r²SCAN on r²SCAN+rVV10 geometries gives a surface N atom (bonded to 3 H and Si; donating an H bond to Br, donating an H bond to N; level with the adsorbate-free surface's top heavy atom) beside reacted HBr (split into Br (with no bond to the surface) and H (on N)) on Si(100)(2×1) with 0.5 ML NH₂ and 0.5 ML H paired on each dimer, with NH₂ confined to one side of the row (adsorbed at a surface density of 0.85 × 10¹⁴ per cm²) (remark: other products may be lower) a ground-state partial charge on N from Bader analysis of -1.52 e and a Bader charge of N with the core hole (hole charge included) of -1.45 e.

LAK on r²SCAN geometries predicts that an O atom (bonded to 1 In, 2 Ga and 1 Zn; 3.87 Å from the defect) at an O vacancy holding one H (charge -1; as H on metal; the missing O was bonded to 3 Ga; nearest metals Ga at 1.4 Å, Zn at 2.0 Å, Ga at 2.3 Å, Zn at 3.0 Å and Ga at 3.2 Å) in amorphous indium gallium zinc oxide with an atomic ratio of In:Ga:Zn = 1:2:1 (remark: such values missed their lab check; a learned potential made the glass; metals trap two of the electrons, and in HSE06 such forms are almost never as stable as charge +1) has a ¹⁷O quadrupolar coupling constant C_Q of 2.53 MHz.

rev-vdW-DF2 predicts that the Al(C₂H₅)₃Br* + TaBr₄* → Al(C₂H₅)₂Br* + Ta(C₂H₅)Br₄* step on the (110) surface of Al₃Ta with Al termination (remark: the barrier may be too low, as DFT didn't follow the whole path) has an Al-C separation at the saddle point for the dissociating bond of 2.64 Å, a C-Ta bond length in the transition state (forming bond) of 2.79 Å, an abs(ν_imag) at the TS, rigid slab of 64 cm-1, a net charge on the adsorbate at the saddle point (Bader partitioning) of -2.56 e and a zero-point energy contribution to the forward activation barrier of 0.01 eV.

dielectric-dependent range-separated hybrid r²SCAN predicts that N substitutional at the S site of freestanding single-layer 2H-WS₂ has a thermodynamically stable charge state with the Fermi level at mid-gap of -1 e, a q_max (stable charge states) of 1 e and a most negative thermodynamically stable charge of -1 e.

r2SCAN gives interstitial Na at the antiphase boundary on (110) in InP [F-43m] (after sliding sideways from the ideal structure, charge +1) (remark: not checked against measurements; the reference site may not be converged) a segregation energy at the lowest-energy site in the fault (negative = bound) of 0.143 eV and a segregation energy at the lowest-energy site near the fault (negative = bound) of 0.068 eV.

HSE06 on r²SCAN geometries predicts that an O atom (bonded to 2 In and 1 Ga; 3.73 Å from the defect) at interstitial H (charge -1; as H on metal; nearest metals In at 1.8 Å, In at 2.0 Å, Ga at 2.8 Å, In at 3.1 Å and Zn at 3.2 Å) in amorphous indium gallium zinc oxide with an atomic ratio of In:Ga:Zn = 2:2:1 (remark: such values missed their lab check; a learned potential made the glass; usually not the lowest form at this charge) has a ¹⁷O quadrupolar coupling constant C_Q of 4.41 MHz.

transition-state theory on ωB97M(2)//PBE0-D3(BJ) predicts that the gas-phase reaction Se(SiMe3)2 + H2O → Se(SiMe3)(OH) + SiHMe3 (remark: not checked against measurements; the barrier from the reactants' complex may be much higher) has a log10(k_obs/s⁻¹) under pseudo-first-order conditions, 100 Pa co-reactant, 200 °C of -41.2, a log10(k_obs/s⁻¹) under pseudo-first-order conditions, 100 Pa co-reactant, 300 °C of -33.5 and a log10(k_obs/s⁻¹) under pseudo-first-order conditions, 100 Pa co-reactant, 400 °C of -28.0.

r2SCAN gives the bcc-W(110)/fcc-Al(111) heterostructure (bottom layer named first, 14:15 surface-cell coincidence, residual strain ≤ 1.6%, close-packed rows at 11° to those of the preceding crystal) (remark: this method missed its lab check; an idealized interface) a work of adhesion between the lower W and the upper Al of 4.05 J/m².